{"formula": "high-temperature Ru₂Ge₃", "case": "Cdᵢ", "xc": "r²SCAN", "remark": "may include the filling of a band", "binding energy Eb of one inserted Cd atom [eV]": -3.44}
{"formula": "monoclinic Ba₆La₂Fe₄O₁₅", "sg": "Cc", "case": "Cdᵢ", "xc": "r²SCAN+U", "binding energy Eb of one inserted Cd atom [eV]": -3.27, "ΔV on adding one Cd atom [Å3]": 24.8, "change in total magnetization of the cell upon insertion of one Cd atom [Bohr magnetons]": 0.00}